First-principles data

With ωB97X-D3(BJ), we obtain for gaseous MoI4 (name: molybdenum tetraiodide) a stockholder (Hirshfeld) charge on Mo of 0.34 e, a partial charge per I atom (Hirshfeld) of -0.09 e, a spin population (Hirshfeld) of the molybdenum atom of 1.56 and a spin population (Hirshfeld) of each iodine atom of 0.11.
With r2SCAN, we obtain for Na_Ti in a-TiN (mean over sites) (remark: not checked against measurements; a learned potential made the glass) a substitution energy with bulk Na and bulk Ti as reference states of 2.35 eV.
With r2SCAN with HSE06 band edges, we obtain for Ta_{i} in aluminum nitride (AlN) (with the pure elements as reservoirs) (remark: a lower state may be missing; an unsure finite-size correction; not checked against measurements) a defect formation energy at mid-gap of 9.72 eV and a lowest-formation-energy charge state at midgap of 3 e.
With harmonic transition-state theory on RPBE//rev-vdW-DF2, we obtain for the bond scission of adsorbed CH3NC(CH3)(O)NCH3 that gives CH3NC(CH3)(O)NCH2* and H* on cobalt (0001) a 200 °C forward rate constant, log10(k/s⁻¹) of 7.1, a 300 °C forward rate constant, log10(k/s⁻¹) of 8.2, a 400 °C forward rate constant, log10(k/s⁻¹) of 9.0 and a log10 of the reverse rate constant in s⁻¹ at 300 °C, per site at unit coverages of 7.2.
With PBE0-D3(BJ)//ωB97X-D3(BJ), we obtain for the fragmentation of an isolated AlCl(SH) molecule into AlCl⁻ and SH upon electron attachment (remark: not checked against measurements) a thermochemical onset at 0 K of 1.87 eV.
With ωB97M-V//ωB97X-D3(BJ), we obtain for the gas-phase dissociation Ta(OMe)2⁺ → Ta(OMe) + OCH3⁺ (rearranged) (remark: not checked against measurements; a ground state's spin is unsure) a D(0 K) of 5.89 eV.
With RPBE//rev-vdW-DF2, we obtain for Ir(MeCp)(chd) adsorbed on Ir(111) (chd: 1,3-cyclohexadiene) (remark: the same calculation in rev-vdW-DF2 missed its lab check) an adsorption energy (negative values indicate binding) of 0.53 eV and a formation energy, ΔE_form, using solid Ir, CH4 gas and H2 gas as references of 15.56 eV.
With LDA, we obtain for a bilayer of WSSe (S-W-Se from the bottom) in AbA BaB stacking (sites lettered from the bottom, anions in capitals) (remark: not checked against measurements) a VBM relative to the vacuum level above of -4.618 eV and a conduction-band minimum (CBM) measured from the upper-surface vacuum level of -3.590 eV.
Calculations on an ordered monolayer of the sulfonic acid C8H18O3S (R-SO3H → RSO3* + H*, R = octyl, H* on a surface anion) on clean anatase TiO2(101) surface (2.58 molecules per nm², 1 per cell) with BEEF-vdW on rev-vdW-DF2 geometries (remark: not checked against measurements) yield a reaction energy per molecule relative to the uncoated surface and gas-phase molecules (negative = favorable) of -1.92 eV.
Calculations on WHCl5⁻(g) → WHCl4(g) + Cl⁻(g) with ωB97M-V//ωB97X-D3(BJ) (remark: not checked against measurements) yield a D(0 K) of 2.45 eV.
With r2SCAN, we obtain for non-polar orthorhombic (Pbcn) HfO2 with Sc on 3.12% of the cation sites and Ta on 3.12% of the cation sites (stress-free, one quasi-random Hf30ScTaO64 cell) (remark: not checked against measurements) an energy relative to the polar o-phase (Pca2_1) of 13.8 meV per formula unit.
Calculations on an O atom (bonded to 4 In; 3.94 Å from the defect) at interstitial H (charge +1; as a hydroxyl; nearest metals In at 2.6 Å, In at 2.6 Å, In at 2.9 Å, In at 3.0 Å and In at 3.2 Å) in amorphous In2O3 with HSE06 on r2SCAN geometries (remark: such values missed their lab check; a learned potential made the glass) yield a ¹⁷O QCC (C_Q) of 1.20 MHz.
With RPBE//rev-vdW-DF2, we obtain for RuH(PF3)2* dissociation into RuH(PF3)* and PF3* on Ru(0001) (remark: this method puts whole depositions too far uphill; a bond is so stretched that an adsorbate may be little more than its pieces; a ligand is bound by another atom than usual) a ΔE_r (each adsorbed species calculated separately) of -0.44 eV.
With RPBE ΔSCF on r2SCAN+rVV10 geometries, we obtain for a Br atom (bonded to Al, and to 3 Cu of the surface) of intact adsorbed AlBr3 on bare (111)-oriented copper surface (coverage 1.14 per nm²) (remark: not checked against measurements) a Br 3d5/2 core-electron binding energy shift (ΔCEBE) relative to Br bound to Al in an isolated AlBr3 molecule once the adsorbate-free substrate's work function is added of -2.67 eV.
Calculations on an N atom (bonded to 2 C and Hf, and to Ti of the surface; N-C 1.46 to 1.47 Å, N-Hf 2.20 Å, N-surface Ti 2.29 Å; one of 2 alike) of intact adsorbed Hf(NMe2)4 on clean TiN(100) slab (coverage 0.86 per nm²) with r2SCAN on r2SCAN+rVV10 geometries yield an initial-state Bader charge of N (no core hole) of -1.29 e.
With HSE06, we obtain for an O vacancy near the interface of amorphous HfO2 on amorphous InGaZnO4 (0.5 Å into the amorphous InGaZnO4 from interface 2, total charge +1, reaction: H in the O vacancy → the vacancy + H on a nearby anion) (remark: one path at one site in one model; not checked against measurements) a barrier for the forward reaction of 1.50 eV.
With PBEsol on r2SCAN geometries, we obtain for an additional copper atom in the amorphous W50Si20N30 matrix (relaxed from the largest voids, mean over sites) (remark: the same calculation in r2SCAN missed its lab check; a learned potential made the glass; the glass settled further at some sites; other atoms move most in some hops; single hops understate the barrier to diffusion) a lowest single-hop migration barrier of 0.95 eV and a solution energy at the transition state of the lowest-barrier hop (bulk Cu reference) of 1.51 eV.
Calculations on Na adatom (single atom) on defect-free freestanding graphene with r2SCAN+rVV10 (remark: this method missed its lab check; may not be converged) yield an adsorption energy at the most stable site, relative to the isolated atom (positive = bound) of 0.92 eV, an energy of the transition state for crossing the sheet, with the free atom as zero of 12.31 eV, an adsorption energy at the most stable site relative to bulk Na, negative if more stable than the bulk of 0.21 eV and a ΔE_TS for passing through the sheet (ref. bulk Na) of 13.44 eV.
Calculations on Y_{C} in diamond (carbon) (in the growth that favours it most, with chemical potentials relative to the elements of -1.45 eV for Y and 0.12 eV for C) with r2SCAN with HSE06 band edges (remark: not converged with the cell's size; not checked against measurements) yield a charge-state +1 formation energy (E_F at the VB maximum) of 16.95 eV, a charge-state 0 formation energy (E_F at the VB maximum) of 18.12 eV, a charge-state -1 formation energy (E_F at the VB maximum) of 20.60 eV and a defect formation energy at mid-gap of 17.95 eV.
Calculations on indium phosphide (InP) [F-43m, No. 216] (in tension along [211], other stresses relaxed) with r2SCAN yield a lateral strain normal to both the tensile axis and [01-1] at 1% elongation of -0.2 %, a lateral strain normal to both the tensile axis and [01-1] at 2.5% elongation of -0.5 %, a lateral strain normal to both the tensile axis and [01-1] at 5% elongation of -1.0 %, a lateral strain normal to both the tensile axis and [01-1] at 7.5% elongation of -1.5 %, a lateral strain normal to both the tensile axis and [01-1] at 10% elongation of -2.1 % and a lateral strain normal to both the tensile axis and [01-1] at 12.5% elongation of -2.7 %.
With transition-state theory on HSE06-D3(BJ)//r2SCAN+rVV10, we obtain for HfCl4 adsorbed on a full inhibitor layer of bis(dimethylamino)dimethylsilane (bound by SiMe2(NMe2)2 + H* → SiC4H12N* + C2H7N; 3.1 per nm²) on a-Ta2O5 with a surface OH coverage of 4.7 per nm² (1.27 nm² cell, gas at 10 Pa) (remark: not checked against measurements; one patch of a glass that a learned potential made; the slab has a lower form; with estimated vibrations) a log10 of the equilibrium fractional coverage by the intact molecule at 250 °C, ignoring reactions of -8.4.
With rev-vdW-DF2, we obtain for an ordered monolayer of the thiol C11H24S (R-SH → RS* + H*, R = undecyl, H* on a surface anion) on adsorbate-free α-Al2O3(0001) (3.41 molecules per nm², 2 per cell) (remark: this kind of calculation missed its lab check; such changes were mostly too negative) a coating-induced vacuum level shift without band bending of 0.93 eV.
Calculations on gadolinium incorporated on the germanium sublattice in zinc-blende Ge₀.₅Si₀.₅ [No. 216] with r2SCAN with HSE06 band edges (remark: not converged with the cell's size; a charge may not be stable; this method missed its lab check on levels) yield a ZPL energy for electron capture by the 0 charge state of 0.71 eV, a lattice relaxation energy for electron capture by the 0 charge state of 0.19 eV, an average phonon energy for electron capture in charge state 0 of 22 meV, a lower bound on the HR factor for electron capture at charge 0 of 8.8, a classical energy barrier to non-radiative electron capture by the defect in charge state 0 of 0.34 eV and a free-to-bound emission linewidth at 300 K (electron capture in charge state 0) of 0.24 eV.
With PBEsol, we obtain for Hf2Al [I4/mcm] (r2SCAN structure) an areal ballistic conductance for transport normal to the (001) plane of 0.704 ×10¹⁵ S/m², an areal ballistic conductance for transport normal to the (100) plane of 0.473 ×10¹⁵ S/m², an areal ballistic conductance for transport normal to the (110) plane of 0.480 ×10¹⁵ S/m², an areal ballistic conductance for transport normal to the (101) plane of 0.662 ×10¹⁵ S/m² and an areal ballistic conductance for transport normal to the (111) plane of 0.623 ×10¹⁵ S/m².